- Ta2Sn3Zn2O13 (space group P-1), (011) surface: r²SCAN (remark: may be polar) surface energy σ 1.4 J m-2
- BaCaSn (space group Pnma), (101) surface: r²SCAN surface energy σ 0.6 J m-2
- AlGaMo (space group I41md), (001) surface: r²SCAN surface energy σ 1.7 J m-2
- Cu5TaO6 (space group C2/m), (13-1) surface: r2SCAN+U+rVV10 surface energy σ 0.9 J m-2